Task: estimate the TASK result for an O vacancy with added H near the Si4O5N2/Si(001) interface (d_int = 4.7 Å (in a-Si4O5N2, from interface #1)) (remark: one site in one model; the same calculation in HSE06 missed its lab check).
Answer: defect level (+1/0) above E_V of silicon 0.21 eV

Task: estimate the HISS result for N on Si's site near the interface of nitrided SiO2 on Si(001) (2.6 Å into the Si from interface 1) (remark: one site in one model; includes a wider rearrangement of the stack; its rebonding leaves an atom further out short of a bond; the same calculation in HSE06 missed its lab check).
Answer: defect level (+1/0) above E_V of silicon 0.28 eV

Task: estimate the HISS result for interstitial C near the interface of HfO2/SiO2 on Si(001) (model 2) (0.1 Å into the amorphous SiO2 from interface 3, the second interface of SiO2 with HfO2, bonded to 2 O + 1 Si at charge +2, bonded to 1 Hf + 1 O + 1 Si at charge -1) (remark: one site in one model; includes a wider rearrangement of the stack; not converged with the cell's size; the same calculation in HSE06 missed its lab check).
Answer: defect level (+2/0) above E_V of silicon 0.73 eV